rev-vdW-DF2 gives the adsorbed Ta(NH3)F4 species on the N-terminated (10-11) facet of ε-phase TaN a total net Bader charge summed over the adsorbate atoms of -0.68 e, a ΔΦ_ads at an area of 1.12 nm² per adsorbate of -1.02 eV and a highest harmonic wavenumber of the adsorbate of 3476 cm^-1.
r²SCAN+rVV10 gives TaCl5/MgO(100), clean surface (coverage 0.71 per nm², intact) (remark: a bond of the surface opens) a q_ads (Bader, net) of -0.45 e and a vacuum-level change caused by the adsorbate of 1.33 eV.
rev-vdW-DF2 predicts that CHC(O)CHCC(C)CC adsorbed on Ru(10-11) has a total net Bader charge summed over the adsorbate atoms of -2.17 e, a ΔΦ_ads at an area of 0.93 nm² per adsorbate of -0.35 eV and a highest harmonic wavenumber of the adsorbate of 3045 cm^-1.
r²SCAN+rVV10 predicts that CoCp2 adsorbed on Si(100)-(2×1), with one Cl on each dimer atom (coverage 0.85 per nm², intact) (remark: the gap nearly closes, so it's sensitive to the cell and method) has a q_ads (Bader, net) of 0.47 e, a vacuum-level change caused by the adsorbate of -1.93 eV and a magnitude of the net Hirshfeld spin moment on the adsorbate of 0.49 μ_B.
r²SCAN+rVV10 gives TiCp(NMe2)3 adsorbed on α-cristobalite SiO2(101) with 4.9 single silanols per nm² (coverage 0.61 per nm², intact) a q_ads (Bader, net) of 0.11 e and a vacuum-level change caused by the adsorbate of -0.67 eV.
rev-vdW-DF2 gives SiH4* on Br-precovered Mo(110), 3.6 Br nm⁻² (1.12 nm² cell) (remark: an adsorbed state may be short-lived; it may split as it lands) a total net Bader charge summed over the adsorbate atoms of -0.64 e, a ΔΦ_ads of 0.00 eV and a highest harmonic wavenumber of the adsorbate of 2143 cm^-1.
r²SCAN+rVV10 gives O3 adsorbed on bare monoclinic HfO2(-111) (coverage 0.76 per nm², intact) a q_ads (Bader, net) of -0.75 e, a vacuum-level change caused by the adsorbate of 0.23 eV and a magnitude of the net Hirshfeld spin moment on the adsorbate of 0.93 μ_B.
r²SCAN+rVV10 gives atomic Cl adsorbed on bare anatase TiO2(001) (coverage 0.78 per nm²) (remark: the real surface's reconstruction is left out; a bond of the surface opens) a q_ads (Bader, net) of -0.63 e, a vacuum-level change caused by the adsorbate of 0.70 eV and a magnitude of the net Hirshfeld spin moment on the adsorbate of 0.00 μ_B.